Calculated properties

monoclinic HfO₂ (P2₁/c, monoclinic), H–H complex (Hᵢ–Hᵢ), M_tot = 1 μ_B at q = +1, M_tot = 0 μ_B at q = 0, metastable state at q = 0
functional: HISS
remark: one charge is never the lowest (negative U); a lower electronic state was found; such values missed their lab check
vertical photoionisation energy for electron release from charge state 0: 1.21 eV

beta-Si₃N₄ (P6₃/m, hexagonal), B–H complex (B_Si–Hᵢ), M_tot = 0 μ_B at q = 0, M_tot = 1 μ_B at q = -1, metastable state at q = -1
functional: hybrid DFT (HSE06)
remark: it has rearranged away from the named sites; one charge is never the lowest (negative U); such energies were too low in their lab check
vertical photoionisation energy for electron release from charge state -1: 2.03 eV
vertical emission energy for radiative hole capture at charge state -1: 3.74 eV

monoclinic InGaZnO₄ (P2/m, monoclinic), Ga self-interstitial (Gaᵢ), ordered cation arrangement, net magnetization 0 μB (q = +3), 1 μB (q = +2), local-minimum rather than ground-state structure for q = +3
functional: hybrid DFT (HSE06)
remark: the same atoms are lower as another defect; one charge is never the lowest (negative U); such energies were too low in their lab check
vertical photoionisation energy for electron release from charge state +2: 1.44 eV
vertical emission energy for radiative hole capture at charge state +2: 1.58 eV

beta-Ga₂O₃ (C2/m, monoclinic), Ga self-interstitial (Gaᵢ), total magnetic moment 1 μB for q = +2 and 0 μB for q = +1
functional: HISS
remark: one charge is never the lowest (negative U); such values missed their lab check
vertical photoionisation energy for electron release from charge state +1: 2.65 eV

bixbyite In₂O₃, Sc-on-In substitution (Sc_In), In site with 6 O ligands, mean bond length 2.19 Å, net spin moment 1 μB when the charge is +1 and 0 μB when it is 0
functional: DD-r2SCAN
remark: the host also self-traps holes; such values missed their lab check
vertical photoionization energy for hole emission from charge state +1: 1.99 eV

monoclinic ordered Hf₀.₅Zr₀.₅O₂ (Pc, monoclinic), Pt-on-Hf substitution (Pt_Hf), M_tot = 0 μ_B at q = -2, M_tot = 1 μ_B at q = -3, metastable state at q = -2
functional: HISS
remark: it has rearranged away from the named sites; one charge is never the lowest (negative U); such values missed their lab check
vertical photoionisation energy for electron release from charge state -3: 3.59 eV

alpha-quartz SiO2 (P3221), As on Si's site next to interstitial H, net spin 0 μB at charge 0 and 1 μB at charge -1
functional: DFT (r2SCAN)
remark: it has rearranged away from the named sites; one charge is never the lowest (negative U); such energies were too low in their lab check
vertical photoionisation energy for electron release from charge state -1: 3.11 eV
vertical emission energy for radiative hole capture at charge state -1: 3.50 eV

wurtzite GaN (P63mc), interstitial Ru, net spin 1 μB at charge +1 and 0 μB at charge 0, in a metastable form at charge 0
functional: hybrid DFT (HSE06)
remark: one charge is never the lowest (negative U); one charge would lose its carrier to a band; such energies were too low in their lab check
vertical photoionisation energy for electron release from charge state 0: 1.22 eV
vertical emission energy for radiative hole capture at charge state 0: 1.99 eV

Si, C–H complex (Cᵢ–Hᵢ), total magnetic moment 1 μB for q = 0 and 0 μB for q = -1
functional: DFT (r2SCAN)
remark: one charge would lose its carrier to a band; such energies were too low in their lab check
vertical photoionisation energy for electron release from charge state -1: 0.14 eV
vertical emission energy for radiative hole capture at charge state -1: 0.64 eV

4H-SiC, Si self-interstitial (Siᵢ), total magnetic moment 1 μB for q = -1 and 0 μB for q = -2
functional: hybrid DFT (HSE06)
remark: one charge is never the lowest (negative U); such energies were too low in their lab check
vertical photoionisation energy for electron release from charge state -2: 0.74 eV
vertical emission energy for radiative hole capture at charge state -2: 2.40 eV

monoclinic ZrO₂ (P2₁/c, monoclinic), Co-on-Zr substitution (Co_Zr), total magnetic moment 4 μB for q = +1 and 5 μB for q = 0
functional: DFT (r2SCAN)
remark: the same atoms are lower as another defect; the spin is unsure; the host also self-traps holes; such energies were too low in their lab check
vertical photoionization energy for hole emission from charge state +1: 1.36 eV